single quintuple layer of In2SSe2 in the α-In2Se3 type with S-In-Se-In-Se atomic sheets from the bottom, uniform polarization switching, lattice not relaxed along the path, polar form with fourfold metal below
functional: DFT-r2SCAN
remark: not checked against measurements
switching barrier (from the polar form): 47.71 meV per 5-atom cell
switching barrier (back from the reversed form): 41.01 meV per 5-atom cell